Simulation summary

crystal	symmetry	system	functional	remark	result
Ge (germanium)	Fd-3m	knocked-on germanium atom, PKA bonded to 4 Ge, 144-atom supercell, T = 0 K, recoil about 3° off [110] and 37° from the direction to a bonded neighbor, impact parameter 0.2 Å with the Ge atom 4.0 Å ahead, single trajectory at a PKA energy of 32.6 eV	PBEsol on r2SCAN geometries	not checked against measurements	potential energy over the perfect crystal's (at the trajectory's highest frame) 19.43 eV
Si3N4 (trisilicon tetranitride)	-	knocked-on silicon atom, β-Si3N4 structure, PKA coordinated by 4 N, 182-atom supercell, 0 K, recoil away from a bonded neighbor ~3° off that bond axis, 68° from the direction to a bonded atom, 87° from the c axis, impact parameter 1.4 Å with the N atom 4.8 Å ahead, single trajectory at a PKA energy of 39.1 eV	PBEsol on r2SCAN geometries	not checked against measurements	potential energy over the perfect crystal's (at the trajectory's highest frame) 29.71 eV
SiC (carborundum)	F-43m	knocked-on carbon atom, E_PKA = 18.8 eV, one run, T = 0 K, 184 atoms, CN = 4 (Si), initial velocity ≈3° off [100] and 52° off the PKA→bonded neighbor vector, impact parameter b = 0.2 Å to C 4.3 Å ahead	r2SCAN molecular dynamics	-	potential energy over the perfect crystal's (at 271.61 fs) 13.96 eV
Al2O3 (aluminium oxide)	-	knocked-on aluminum atom, corundum structure, PKA coordinated by 6 O, 190-atom supercell at 0 K, recoil direction [1 -0.1 -0.9 0.02], 42° from the direction to a bonded neighbor, impact parameter 0.5 Å with the Al atom 2.8 Å ahead, single trajectory, PKA energy 88.7 eV	HSE06 on r2SCAN geometries	not checked against measurements	potential energy over the perfect crystal's (at the trajectory's highest frame) 60.96 eV
SiO2 (silicon dioxide)	-	knocked-on oxygen atom, α-quartz lattice, CN = 2 (Si), N_atoms = 180, T = 0 K, angle of recoil to [000-1] ≈ 3°, to an outward bond vector = 45°, impact parameter b = 1.2 Å for Si at 1.1 Å along the recoil direction, E_PKA = 20.6 eV, single run	RPBE on r2SCAN geometries	not checked against measurements	potential energy over the perfect crystal's (at the trajectory's highest frame) 15.36 eV
Si (elemental silicon)	Fd-3m	knocked-on silicon atom, PKA bonded to 4 Si, 144-atom supercell, T = 0 K, recoil about 3° off [110] and 37° from the direction to a bonded neighbor, impact parameter 0.2 Å with the Si atom 3.8 Å ahead, single trajectory at a PKA energy of 14.3 eV	PBEsol on r2SCAN geometries	not checked against measurements	potential energy over the perfect crystal's (at the trajectory's highest frame) 10.42 eV
SiGe	F-43m	recoiling Ge atom, bonded to 4 Si, 144-atom cell at 0 K, kicked about 3° off [111], 68° from pointing at a bonded neighbour, on a line that passes 2.1 Å from the Si atom 4.1 Å ahead, one trajectory after a recoil of 13.1 eV	PBEsol on r2SCAN geometries	not checked against measurements	potential energy over the perfect crystal's (at the trajectory's highest frame) 8.45 eV
MgO (magnesia)	Fm-3m	knocked-on oxygen atom, 184-atom simulation box at 0 K, one trajectory at recoil energy 35.7 eV, 6 bonded Mg neighbours, knock-on along [0.59 -0.85 -1] at 46° to the direction towards one of them, Mg atom 3.5 Å forward along the recoil axis and 0.8 Å off it	r2SCAN molecular dynamics	-	potential energy over the perfect crystal's (at 2.71 fs) 2.03 eV; potential energy over the perfect crystal's (at 3.8 fs) 3.90 eV; potential energy over the perfect crystal's (at 5.48 fs) 7.34 eV; potential energy over the perfect crystal's (at 8.47 fs) 12.18 eV; potential energy over the perfect crystal's (at 12.52 fs) 15.87 eV; potential energy over the perfect crystal's (at 18.33 fs) 14.94 eV
HfO2 (hafnium dioxide)	-	knocked-on oxygen atom, monoclinic baddeleyite lattice (a < b < c, β = 99°), single 20.6 eV recoil of an atom with 4-fold Hf coordination, simulation box of 192 atoms at 0 K, initial velocity roughly 3° from [-100] and 43° from the vector to a bonded neighbor, along a line passing 1.2 Å from the O atom 2.2 Å in front	r2SCAN molecular dynamics	may be off, as a trajectory didn't conserve energy well	potential energy over the perfect crystal's (at 27.9 fs) 11.53 eV; potential energy over the perfect crystal's (at 43.04 fs) 13.75 eV; potential energy over the perfect crystal's (at 62.96 fs) 14.48 eV; potential energy over the perfect crystal's (at 92.31 fs) 12.37 eV; potential energy over the perfect crystal's (at 140.56 fs) 13.31 eV; potential energy over the perfect crystal's (at 208.06 fs) 12.01 eV